DFT results

Cu₂SiTe₃ [No. 8] | WC | density of states within about 0.4 eV of the Fermi energy: 0.324 states/eV per atom
ordered GeS₁.₅Se₀.₅ [No. 6] | rev-vdW-DF2 (remark: without LO-TO splitting) | maximum zone-center phonon frequency (no LO-TO splitting): 359 cm⁻¹